Relaxed structures from a DFT study of interstitial Ti at the perfect screw dislocation in Ge (Fd-3m)

They can include metastable forms and reference structures, such as a clean host or a free molecule. Learned potentials proposed many of the starting structures, and made any amorphous part.

The defect in the dipole's cell (Ge576Ti, charge +2, net moment 1.3 μB), relaxed in r2SCAN:
577
Lattice="21.2816 -19.7002 2.0054 20.7081 19.7002 -2.014 0 0 16.0607" pbc="T T T"
Ge 30.167 10.256 -1.006
Ge 27.831 9.489 -0.778
Ge 13.866 6.893 -0.663
Ge 13.873 9.349 -0.73
Ge 25.511 6.198 -0.562
Ge 16.189 10.193 -0.591
Ge 23.17 10.286 -0.573
Ge 16.193 12.653 -0.558
Ge 25.483 13.595 -0.617
Ge 18.551 6.136 -0.493
Ge 20.864 6.98 -0.482
Ge 20.854 9.442 -0.529
Ge 23.164 12.749 -0.521
Ge 18.503 13.501 -0.48
Ge 18.585 3.676 -0.342
Ge 18.485 15.96 -0.342
Ge 20.787 16.82 -0.32
Ge 20.72 19.275 -0.058
Ge 14.193 -0.475 0.049
Ge 16.453 0.377 -0.03
Ge 40.825 0.405 -0.007
Ge 5.835 0.471 0.08
Ge 30.056 0.553 0.299
Ge 25.745 -3.67 0.417
Ge 14.117 -2.939 0.375
Ge 5.713 2.919 0.371
Ge 36.078 3.632 0.395
Ge 33.767 2.768 0.526
Ge 28.063 -2.831 0.569
Ge 8.045 3.668 0.627
Ge 11.826 -6.295 0.745
Ge 11.836 -3.875 0.666
Ge 8.043 6.147 0.732
Ge 30.465 -6.987 0.874
Ge 31.343 6.981 0.88
Ge 31.356 9.441 0.949
Ge 10.359 9.41 1.01
Ge 9.47 -6.983 1.079
Ge 10.358 6.944 1.09
Ge 32.793 -6.22 1.217
Ge 28.991 6.284 1.208
Ge 12.698 10.173 1.234
Ge 32.805 -3.759 1.312
Ge 28.975 3.862 1.293
Ge 26.667 10.304 1.276
Ge 26.67 12.769 1.339
Ge 7.062 -2.773 1.433
Ge 12.751 2.796 1.403
Ge 15.048 6.102 1.396
Ge 17.361 9.396 1.437
Ge 24.345 9.475 1.418
Ge 15.018 13.46 1.438
Ge 15.069 3.64 1.55
Ge 22.036 6.168 1.535
Ge 17.368 6.936 1.489
Ge 24.349 7.014 1.457
Ge 19.676 10.239 1.479
Ge 19.668 12.699 1.524
Ge 21.98 13.545 1.512
Ge 4.747 -3.637 1.556
Ge 35.12 -2.955 1.581
Ge 26.701 2.92 1.594
Ge 10.754 -0.568 1.673
Ge 19.757 2.856 1.704
Ge 22.059 3.707 1.684
Ge 21.95 16.003 1.66
Ge 35.059 -0.503 1.896
Ge 26.639 0.457 1.94
Ge 17.545 -0.453 2.043
Ge 24.381 -0.398 2.006
Ge 2.292 0.439 1.984
Ge 12.972 0.368 1.964
Ge 19.847 0.402 1.998
Ge 37.351 0.374 1.986
Ge 6.97 -0.34 2.111
Ge 20.038 -16.84 2.267
Ge 22.344 -15.984 2.29
Ge 22.238 -3.699 2.308
Ge 17.597 -2.912 2.284
Ge 37.269 2.824 2.346
Ge 22.321 -13.525 2.432
Ge 19.957 -6.999 2.442
Ge 15.289 -3.754 2.385
Ge 24.543 -2.846 2.356
Ge 4.542 3.74 2.384
Ge 17.66 -12.762 2.475
Ge 24.635 -12.687 2.509
Ge 17.65 -10.3 2.529
Ge 24.633 -10.226 2.545
Ge 19.968 -9.46 2.486
Ge 15.302 -6.211 2.525
Ge 22.271 -6.158 2.453
Ge 15.34 -13.601 2.567
Ge 26.954 -6.929 2.621
Ge 10.625 -2.892 2.612
Ge 12.984 -9.493 2.734
Ge 26.95 -9.386 2.686
Ge 12.988 -7.043 2.74
Ge 29.308 -3.668 2.691
Ge 32.549 3.652 2.653
Ge 29.291 -6.139 2.814
Ge 9.198 3.005 2.762
Ge 32.547 6.121 2.799
Ge 30.095 0.603 2.9
Ge 9.101 0.596 3.046
Ge 30.172 10.275 3.013
Ge 33.989 -7.079 3.232
Ge 8.296 -6.127 3.158
Ge 30.202 3.012 3.199
Ge 11.547 6.109 3.169
Ge 8.314 -3.652 3.279
Ge 31.638 -2.949 3.296
Ge 11.55 3.639 3.315
Ge 27.832 7.046 3.268
Ge 13.863 9.391 3.298
Ge 27.837 9.5 3.259
Ge 13.87 6.925 3.364
Ge 16.188 10.205 3.429
Ge 23.168 10.278 3.441
Ge 25.481 13.579 3.39
Ge 18.543 6.128 3.521
Ge 25.521 6.204 3.458
Ge 20.857 6.974 3.531
Ge 20.851 9.434 3.484
Ge 16.182 12.663 3.463
Ge 23.163 12.739 3.491
Ge 18.495 13.509 3.541
Ge 36.298 -3.784 3.575
Ge 3.543 -2.837 3.626
Ge 16.261 2.815 3.617
Ge 25.54 3.743 3.598
Ge 38.597 -2.922 3.689
Ge 23.238 2.893 3.71
Ge 18.571 3.667 3.671
Ge 18.47 15.969 3.683
Ge 20.774 16.823 3.704
Ge 38.554 -0.465 3.941
Ge 27.987 -0.332 3.887
Ge 3.376 -0.393 3.985
Ge 21.028 -0.418 4.035
Ge 16.309 0.369 3.994
Ge 23.319 0.44 4.015
Ge 33.983 0.376 3.987
Ge 40.848 0.4 3.993
Ge 20.692 19.277 3.995
Ge 31.785 -0.623 4.13
Ge 13.989 -0.49 4.1
Ge 5.634 0.459 4.064
Ge 23.52 -16.807 4.272
Ge 18.869 -16.024 4.312
Ge 18.772 -3.728 4.307
Ge 21.08 -2.875 4.288
Ge 18.795 -6.187 4.444
Ge 25.754 -3.638 4.424
Ge 14.113 -2.938 4.389
Ge 5.709 2.922 4.389
Ge 36.075 3.649 4.413
Ge 18.839 -13.563 4.46
Ge 25.806 -13.503 4.52
Ge 21.154 -12.718 4.451
Ge 21.145 -10.256 4.495
Ge 23.463 -9.415 4.538
Ge 16.479 -7.025 4.519
Ge 23.458 -6.951 4.485
Ge 28.071 -2.774 4.542
Ge 14.168 -12.78 4.621
Ge 16.483 -9.485 4.552
Ge 25.777 -6.108 4.582
Ge 11.779 -3.685 4.643
Ge 33.76 2.809 4.557
Ge 28.127 -12.689 4.695
Ge 14.167 -10.324 4.69
Ge 28.127 -10.232 4.71
Ge 11.781 -6.163 4.746
Ge 7.989 3.858 4.683
Ge 7.999 6.278 4.762
Ge 30.463 -6.993 4.89
Ge 31.358 6.966 4.874
Ge 30.456 -9.453 4.964
Ge 10.361 9.426 5.025
Ge 31.359 9.429 4.955
Ge 9.465 -6.961 5.106
Ge 10.353 6.964 5.099
Ge 32.82 -6.313 5.215
Ge 29.033 6.193 5.216
Ge 32.824 -3.896 5.28
Ge 29.036 3.733 5.294
Ge 12.688 10.21 5.28
Ge 26.656 10.315 5.294
Ge 7.074 -2.816 5.415
Ge 15.047 6.085 5.409
Ge 24.341 9.474 5.433
Ge 26.656 12.772 5.362
Ge 12.761 2.757 5.45
Ge 22.031 6.171 5.547
Ge 17.366 6.93 5.506
Ge 24.343 7.014 5.468
Ge 17.361 9.393 5.451
Ge 19.679 10.237 5.493
Ge 19.674 12.699 5.535
Ge 15.01 13.473 5.465
Ge 21.988 13.547 5.524
Ge 4.755 -3.66 5.56
Ge 35.109 -2.981 5.577
Ge 26.728 2.927 5.603
Ge 15.077 3.618 5.57
Ge 9.069 0.55 5.688
Ge 19.753 2.857 5.712
Ge 22.058 3.711 5.689
Ge 21.962 16.008 5.67
Ge 35.206 -0.524 5.879
Ge 17.542 -0.457 6.003
Ge 6.854 -0.388 5.976
Ge 24.577 -0.375 6.029
Ge 19.827 0.401 5.976
Ge 37.446 0.373 6.007
Ge 26.919 0.485 5.958
Ge 12.852 0.323 6.129
Ge 2.284 0.435 6.057
Ge 20.052 -16.845 6.279
Ge 22.356 -15.993 6.304
Ge 22.267 -3.679 6.328
Ge 17.591 -2.912 6.287
Ge 37.288 2.819 6.341
Ge 22.329 -13.532 6.446
Ge 15.285 -3.757 6.402
Ge 24.584 -2.825 6.383
Ge 4.539 3.74 6.399
Ge 17.664 -12.75 6.491
Ge 24.643 -12.69 6.525
Ge 17.657 -10.289 6.545
Ge 19.975 -9.449 6.504
Ge 19.969 -6.987 6.461
Ge 15.303 -6.215 6.53
Ge 22.287 -6.142 6.471
Ge 15.347 -13.589 6.588
Ge 24.635 -10.23 6.56
Ge 26.952 -6.949 6.628
Ge 9.199 2.873 6.629
Ge 12.981 -9.488 6.715
Ge 26.959 -9.416 6.695
Ge 12.98 -7.029 6.702
Ge 29.27 -3.659 6.674
Ge 31.665 -0.616 6.681
Ge 32.517 3.669 6.678
Ge 29.272 -6.131 6.82
Ge 10.626 -3.021 6.776
Ge 32.544 6.133 6.813
Ge 30.17 10.254 7.02
Ge 10.723 -0.612 7.062
Ge 8.276 -6.125 7.184
Ge 31.616 -2.998 7.18
Ge 11.526 6.105 7.175
Ge 27.831 7.029 7.244
Ge 33.967 -7.029 7.298
Ge 8.275 -3.656 7.329
Ge 30.205 2.924 7.277
Ge 11.509 3.632 7.297
Ge 13.869 9.358 7.3
Ge 27.836 9.481 7.253
Ge 13.864 6.899 7.368
Ge 16.186 10.2 7.442
Ge 25.486 13.591 7.416
Ge 18.552 6.135 7.538
Ge 25.518 6.199 7.462
Ge 20.865 6.979 7.548
Ge 20.856 9.44 7.501
Ge 23.173 10.284 7.457
Ge 16.186 12.661 7.473
Ge 23.167 12.747 7.51
Ge 36.272 -3.77 7.594
Ge 3.565 -2.84 7.631
Ge 16.281 2.821 7.641
Ge 25.537 3.741 7.602
Ge 18.5 13.502 7.551
Ge 38.574 -2.918 7.717
Ge 23.232 2.893 7.712
Ge 18.585 3.676 7.687
Ge 18.477 15.961 7.687
Ge 20.781 16.82 7.71
Ge 33.767 0.282 7.777
Ge 38.51 -0.465 8.013
Ge 3.52 -0.392 8.006
Ge 20.997 -0.42 8.013
Ge 16.449 0.376 7.998
Ge 23.302 0.435 7.962
Ge 40.798 0.402 8.038
Ge 20.716 19.275 7.972
Ge 14.191 -0.475 8.079
Ge 28.051 -0.31 8.098
Ge 5.837 0.471 8.112
Ge 30.33 0.66 8.238
Ge 23.514 -16.806 8.301
Ge 18.881 -16.02 8.32
Ge 18.764 -3.722 8.316
Ge 21.072 -2.875 8.293
Ge 25.791 -3.634 8.447
Ge 14.115 -2.939 8.405
Ge 5.713 2.92 8.402
Ge 36.089 3.613 8.408
Ge 18.844 -13.561 8.47
Ge 25.809 -13.501 8.545
Ge 21.158 -12.716 8.461
Ge 21.15 -10.255 8.509
Ge 16.471 -7.023 8.535
Ge 23.467 -6.947 8.502
Ge 18.787 -6.183 8.456
Ge 33.789 2.719 8.481
Ge 14.16 -12.756 8.631
Ge 16.48 -9.482 8.568
Ge 23.468 -9.411 8.552
Ge 25.79 -6.105 8.596
Ge 28.118 -2.774 8.6
Ge 14.153 -10.292 8.701
Ge 11.835 -3.875 8.697
Ge 8.046 3.67 8.658
Ge 28.122 -12.665 8.762
Ge 28.125 -10.211 8.755
Ge 11.826 -6.295 8.775
Ge 8.044 6.15 8.761
Ge 30.456 -6.969 8.898
Ge 31.333 6.968 8.88
Ge 30.461 -9.438 8.981
Ge 10.358 9.418 9.037
Ge 31.355 9.433 8.978
Ge 9.472 -6.985 9.111
Ge 10.359 6.95 9.119
Ge 32.761 -6.148 9.249
Ge 28.989 6.253 9.237
Ge 32.737 -3.653 9.347
Ge 28.992 3.822 9.284
Ge 12.693 10.195 9.257
Ge 26.672 10.292 9.308
Ge 12.751 2.796 9.432
Ge 15.05 6.1 9.422
Ge 24.347 9.472 9.448
Ge 26.673 12.761 9.371
Ge 7.064 -2.774 9.464
Ge 17.368 6.937 9.518
Ge 24.353 7.011 9.483
Ge 17.361 9.397 9.465
Ge 19.677 10.239 9.508
Ge 15.007 13.483 9.463
Ge 21.981 13.543 9.54
Ge 4.75 -3.64 9.587
Ge 35.078 -2.946 9.597
Ge 26.704 2.929 9.618
Ge 15.07 3.639 9.578
Ge 22.039 6.167 9.563
Ge 19.669 12.698 9.552
Ge 10.755 -0.568 9.704
Ge 19.761 2.855 9.729
Ge 22.066 3.706 9.705
Ge 21.951 16.001 9.686
Ge 34.929 -0.492 9.873
Ge 26.676 0.467 9.943
Ge 24.409 -0.396 10.025
Ge 2.289 0.439 10.013
Ge 12.972 0.368 9.994
Ge 19.847 0.4 10.013
Ge 37.262 0.383 10.02
Ge 17.545 -0.455 10.066
Ge 6.975 -0.34 10.142
Ti 32.254 1.087 10.188
Ge 20.037 -16.842 10.302
Ge 22.343 -15.985 10.325
Ge 22.245 -3.697 10.335
Ge 17.597 -2.913 10.31
Ge 15.288 -3.755 10.414
Ge 24.553 -2.845 10.38
Ge 37.251 2.827 10.38
Ge 4.542 3.74 10.415
Ge 22.32 -13.525 10.463
Ge 17.655 -12.77 10.503
Ge 24.635 -12.685 10.541
Ge 19.966 -9.462 10.516
Ge 19.958 -7 10.471
Ge 22.274 -6.157 10.482
Ge 15.331 -13.613 10.582
Ge 17.647 -10.305 10.557
Ge 24.635 -10.222 10.576
Ge 15.301 -6.213 10.554
Ge 10.625 -2.893 10.643
Ge 26.952 -9.379 10.717
Ge 26.958 -6.919 10.654
Ge 29.309 -3.653 10.73
Ge 12.983 -9.497 10.76
Ge 12.987 -7.045 10.77
Ge 9.199 3.006 10.791
Ge 32.456 3.687 10.753
Ge 32.526 6.159 10.828
Ge 29.297 -6.129 10.851
Ge 30.17 10.267 11.042
Ge 9.103 0.596 11.076
Ge 33.974 -7.048 11.249
Ge 8.297 -6.129 11.188
Ge 30 0.52 11.229
Ge 11.547 6.11 11.197
Ge 8.314 -3.654 11.31
Ge 30.111 3.014 11.296
Ge 11.551 3.64 11.343
Ge 27.837 7.019 11.303
Ge 13.864 9.39 11.315
Ge 27.84 9.481 11.293
Ge 31.604 -2.877 11.421
Ge 13.871 6.925 11.386
Ge 25.481 13.578 11.418
Ge 18.544 6.126 11.549
Ge 25.516 6.203 11.49
Ge 20.852 9.433 11.513
Ge 16.187 10.211 11.453
Ge 23.168 10.276 11.47
Ge 16.18 12.672 11.483
Ge 23.164 12.738 11.52
Ge 36.278 -3.754 11.6
Ge 16.262 2.814 11.645
Ge 25.535 3.744 11.624
Ge 20.859 6.972 11.559
Ge 18.495 13.511 11.565
Ge 38.587 -2.917 11.714
Ge 3.545 -2.838 11.654
Ge 23.233 2.892 11.736
Ge 18.574 3.665 11.697
Ge 18.474 15.972 11.704
Ge 20.778 16.824 11.728
Ge 38.525 -0.46 11.955
Ge 3.38 -0.394 12.009
Ge 21.013 -0.423 12.049
Ge 27.859 -0.4 11.974
Ge 16.311 0.367 12.019
Ge 23.299 0.437 12.018
Ge 40.828 0.402 12.01
Ge 20.695 19.278 12.007
Ge 13.991 -0.491 12.128
Ge 33.934 0.343 12.136
Ge 5.637 0.459 12.091
Ge 23.52 -16.808 12.304
Ge 18.86 -16.028 12.345
Ge 18.766 -3.733 12.334
Ge 21.073 -2.88 12.312
Ge 14.113 -2.94 12.418
Ge 5.711 2.921 12.418
Ge 36.053 3.644 12.441
Ge 18.83 -13.568 12.49
Ge 21.148 -12.723 12.481
Ge 21.139 -10.262 12.526
Ge 16.474 -7.032 12.548
Ge 23.449 -6.96 12.517
Ge 18.79 -6.193 12.472
Ge 25.728 -3.656 12.461
Ge 25.807 -13.503 12.55
Ge 14.171 -12.797 12.646
Ge 16.477 -9.495 12.582
Ge 23.458 -9.422 12.569
Ge 25.769 -6.121 12.617
Ge 28.051 -2.827 12.596
Ge 31.687 -0.618 12.57
Ge 33.72 2.801 12.648
Ge 28.128 -12.689 12.725
Ge 14.157 -10.335 12.718
Ge 28.128 -10.231 12.74
Ge 11.779 -3.688 12.673
Ge 7.99 3.857 12.713
Ge 11.78 -6.167 12.777
Ge 8 6.276 12.792
Ge 30.468 -6.994 12.923
Ge 31.338 6.953 12.925
Ge 30.458 -9.455 12.996
Ge 31.349 9.424 12.988
Ge 9.464 -6.966 13.136
Ge 10.355 6.96 13.128
Ge 10.364 9.42 13.055
Ge 32.824 -6.313 13.255
Ge 32.837 -3.892 13.335
Ge 29.018 6.162 13.272
Ge 12.698 10.189 13.302
Ge 26.655 10.315 13.321
Ge 7.073 -2.816 13.445
Ge 28.99 3.685 13.428
Ge 15.048 6.086 13.434
Ge 26.655 12.772 13.39
Ge 12.762 2.757 13.479
Ge 17.367 6.93 13.532
Ge 24.341 7.014 13.501
Ge 17.361 9.394 13.475
Ge 24.339 9.474 13.464
Ge 19.679 10.238 13.52
Ge 15.019 13.47 13.494
Ge 4.755 -3.661 13.588
Ge 35.116 -2.972 13.627
Ge 15.079 3.618 13.597
Ge 22.029 6.17 13.578
Ge 19.673 12.7 13.562
Ge 21.988 13.548 13.552
Ge 9.07 0.549 13.718
Ge 19.75 2.856 13.741
Ge 26.673 2.912 13.653
Ge 22.055 3.71 13.719
Ge 21.962 16.009 13.697
Ge 17.539 -0.459 14.031
Ge 35.22 -0.519 14.004
Ge 6.854 -0.388 14.006
Ge 19.824 0.399 14.002
Ge 37.461 0.382 14.031
Ge 26.782 0.466 13.99
Ge 24.478 -0.397 14.055
Ge 2.286 0.436 14.076
Ge 12.855 0.323 14.158
Ge 20.044 -16.845 14.311
Ge 22.35 -15.995 14.334
Ge 17.588 -2.914 14.316
Ge 15.282 -3.761 14.431
Ge 22.241 -3.694 14.358
Ge 24.55 -2.845 14.415
Ge 37.266 2.824 14.382
Ge 4.539 3.739 14.427
Ge 22.325 -13.535 14.476
Ge 17.655 -12.76 14.524
Ge 19.966 -9.459 14.534
Ge 19.957 -6.998 14.491
Ge 22.273 -6.155 14.502
Ge 15.331 -13.595 14.627
Ge 24.64 -12.694 14.555
Ge 17.646 -10.298 14.576
Ge 24.632 -10.235 14.59
Ge 15.3 -6.221 14.561
Ge 12.976 -9.499 14.748
Ge 26.958 -9.423 14.726
Ge 12.977 -7.037 14.733
Ge 26.949 -6.958 14.662
Ge 29.271 -3.681 14.728
Ge 9.2 2.872 14.659
Ge 10.626 -3.021 14.806
Ge 32.476 3.648 14.766
Ge 29.276 -6.151 14.858
Ge 32.519 6.123 14.866
Ge 31.791 -0.652 15.142
Ge 10.725 -0.612 15.091
Ge 8.275 -6.124 15.213
Ge 11.527 6.103 15.206
Ge 33.986 -7.06 15.318
Ge 31.632 -3.073 15.275
Ge 11.51 3.63 15.327
Ge 27.821 7.038 15.283
Ge 8.274 -3.655 15.358
Ge 30.178 2.871 15.415
Ge 36.296 -3.772 15.632
Ge 38.594 -2.917 15.742
Ge 3.565 -2.839 15.658
Ge 16.28 2.823 15.672
Ge 25.515 3.74 15.656
Ge 23.213 2.891 15.751
Ge 38.551 -0.463 16.028
Ge 3.516 -0.391 16.031
Ge 33.908 0.33 15.963
Ge 23.266 0.433 16.009
Ge 20.971 -0.424 16.051
Ge 27.847 -0.402 16.085
Ge 23.514 -16.806 16.329
Ge 18.867 -16.021 16.35
Ge 18.755 -3.728 16.348
Ge 21.06 -2.879 16.327
Ge 18.839 -13.563 16.503
Ge 21.153 -12.722 16.491
Ge 21.142 -10.262 16.539
Ge 23.45 -6.964 16.532
Ge 18.78 -6.189 16.488
Ge 25.808 -13.503 16.575
Ge 16.472 -9.49 16.6
Ge 23.459 -9.424 16.582
Ge 16.465 -7.029 16.566
Ge 25.77 -6.132 16.627
Ge 14.145 -12.773 16.676
Ge 14.144 -10.304 16.736
Ge 28.121 -12.67 16.792
Ge 28.125 -10.218 16.786
Ge 30.462 -9.452 17.012
